## GaN:C
VASP (PBE+U) results
trap energy ET − EV: 0.8810 eV
hole capture barrier height: 0.205 eV
DLTS peak temp.: 402 K
EPL: 2.05 eV